DFT results

Q: What does DFT-r2SCAN give for a N interstitial in nickel disilicide (space group Fm-3m, #225) (energetically preferred site, N with 2 Si and 1 Ni neighbors)?
A: The vibrational energy ħω of N in the fixed host (lowest of three modes) is 15 meV, the vibrational energy ħω of N in the fixed host (middle of three modes) is 92 meV and the vibrational energy ħω of N in the fixed host (highest of three modes) is 118 meV.

Q: What does DFT-r2SCAN give for the bound N–vacancy pair, with the vacancy on the C site, in tantalum hemicarbide (space group P-3m1, #164) (N in 6-fold Ta coordination)?
A: The vibrational energy ħω of N in the fixed host (lowest of three modes) is 63 meV, the vibrational energy ħω of N in the fixed host (middle of three modes) is 67 meV and the vibrational energy ħω of N in the fixed host (highest of three modes) is 67 meV.